O interstitial near the amorphous SiO2/amorphous InGaZnO4 interface, 4.7 Å into the amorphous InGaZnO4 from interface 1, bonded to 1 In + 1 O + 1 Zn at charge +2, bonded to 1 Ga + 1 In + 1 Zn at charge -2
functional: DFT-r2SCAN
remark: one site in one model; the glass itself may hold the carrier; not converged with the cell's size; its depth differs with its charge; the same calculation in HSE06 missed its lab check
trap energy E_T − E_V for the +2/+1 transition, with respect to the a-InGaZnO4 valence band: 0.08 eV
trap energy E_T − E_V for the +1/0 transition, with respect to the a-InGaZnO4 valence band: 0.25 eV

O-deficient site (V_O) with added N close to the a-Al2O3/a-InGaZnO4 interface, 5.1 Å into the amorphous Al2O3 from interface 2
functional: HISS
remark: one site in one model; one charge is only metastable; the defect moves or rebonds away from this site; a nearby site is lower; a lower state of another sort isn't counted; includes a wider rearrangement of the stack; an unsure charge correction; the same calculation in HSE06 missed its lab check
trap energy E_T − E_V for the +4/+3 transition, with respect to the a-InGaZnO4 valence band: 3.61 eV

O-deficient site (V_O) with added H close to the a-HfO2/a-InGaZnO4 interface, 2.0 Å into the amorphous InGaZnO4 from interface 2
functional: HISS
remark: one site in one model; one charge is only metastable; the glass itself may hold the carrier; the passivant doesn't stay bonded at the defect; includes a wider rearrangement of the stack; its depth differs with its charge; the same calculation in HSE06 missed its lab check
trap energy E_T − E_V for the +3/+2 transition, with respect to the a-InGaZnO4 valence band: 4.09 eV